First-principles data

We ran r²SCAN on monoclinic In4BAs2PSb2 (Cm) (-2.4% biaxial strain in the (001) plane) and found that its lowest optical phonon frequency at Γ (imaginary shown as negative) is 32.03 cm⁻¹.